Calculated properties

With r²SCAN+U+rVV10, we obtain for Tl2WI2Cl4 in #12 an avg. Bader vol. (Tl) of 31.3 Å^3, an avg. Bader vol. (W) of 13.9 Å^3, an avg. Bader vol. (I) of 40.5 Å^3 and an avg. Bader vol. (Cl) of 29.3 Å^3. Calculations on Li4Ca3Mn2N6 in C2/m with r2SCAN yield an avg. Bader vol. (Li) of 3.0 Å^3, an avg. Bader vol. (Ca) of 12.5 Å^3, an avg. Bader vol. (Mn) of 9.0 Å^3 and an avg. Bader vol. (N) of 17.2 Å^3. Calculations on Ba2Au6AlSi in Immm with r2SCAN yield an avg. Bader vol. (Ba) of 26.8 Å^3, an avg. Bader vol. (Au) of 28.8 Å^3, an avg. Bader vol. (Al) of 6.7 Å^3 and an avg. Bader vol. (Si) of 11.7 Å^3. Calculations on Ge11Si18As3 in #1 with r2SCAN yield an avg. Bader vol. (Ge) of 22.7 Å^3, an avg. Bader vol. (Si) of 19.5 Å^3 and an avg. Bader vol. (As) of 27.6 Å^3. With r2SCAN, we obtain for Mg2Rh4InGe in #123 an avg. Bader vol. (Mg) of 5.0 Å^3, an avg. Bader vol. (Rh) of 19.5 Å^3, an avg. Bader vol. (In) of 15.6 Å^3 and an avg. Bader vol. (Ge) of 13.8 Å^3. Calculations on RhPd2PtSn2 in #26 with r2SCAN yield an avg. Bader vol. (Rh) of 16.8 Å^3, an avg. Bader vol. (Pd) of 16.8 Å^3, an avg. Bader vol. (Pt) of 19.3 Å^3 and an avg. Bader vol. (Sn) of 15.1 Å^3. Calculations on Cu2HfTe3 in #12 with r2SCAN yield an avg. Bader vol. (Cu) of 15.2 Å^3, an avg. Bader vol. (Hf) of 14.8 Å^3 and an avg. Bader vol. (Te) of 35.1 Å^3. With r2SCAN, we obtain for La2Ni3SnGe4 in #115 an avg. Bader vol. (La) of 21.2 Å^3, an avg. Bader vol. (Ni) of 15.1 Å^3, an avg. Bader vol. (Sn) of 21.7 Å^3 and an avg. Bader vol. (Ge) of 19.0 Å^3. Calculations on Y6ZnIn in #139 with r2SCAN yield an avg. Bader vol. (Y) of 25.9 Å^3, an avg. Bader vol. (Zn) of 31.1 Å^3 and an avg. Bader vol. (In) of 38.8 Å^3. Calculations on Sc3AuGe3 in #12 with r2SCAN yield an avg. Bader vol. (Sc) of 12.0 Å^3, an avg. Bader vol. (Au) of 24.3 Å^3 and an avg. Bader vol. (Ge) of 24.0 Å^3. Calculations on C21H28N2O6 in P1 with r²SCAN+rVV10 yield an avg. Bader vol. (C) of 8.6 Å^3, an avg. Bader vol. (H) of 6.0 Å^3, an avg. Bader vol. (O) of 14.7 Å^3 and an avg. Bader vol. (N) of 19.5 Å^3. With r²SCAN+rVV10, we obtain for C11H9Cl2NO6 in #2 an avg. Bader vol. (C) of 8.6 Å^3, an avg. Bader vol. (H) of 3.5 Å^3, an avg. Bader vol. (O) of 16.4 Å^3, an avg. Bader vol. (N) of 13.6 Å^3 and an avg. Bader vol. (Cl) of 26.8 Å^3. Calculations on La3GeTe2 in C2/c with r²SCAN+rVV10 yield an avg. Bader vol. (La) of 24.5 Å^3, an avg. Bader vol. (Ge) of 38.8 Å^3 and an avg. Bader vol. (Te) of 42.4 Å^3. With r2SCAN, we obtain for ZrGe2 in Cmcm an avg. Bader vol. (Zr) of 14.5 Å^3 and an avg. Bader vol. (Ge) of 20.1 Å^3. Calculations on Zn3Al4Cr2O12 in #12 with r²SCAN+U yield an avg. Bader vol. (Zn) of 10.3 Å^3, an avg. Bader vol. (Al) of 3.2 Å^3, an avg. Bader vol. (Cr) of 7.6 Å^3 and an avg. Bader vol. (O) of 12.1 Å^3. With r2SCAN, we obtain for Y6Pd5Pt in #65 an avg. Bader vol. (Y) of 15.3 Å^3, an avg. Bader vol. (Pd) of 26.9 Å^3 and an avg. Bader vol. (Pt) of 29.8 Å^3.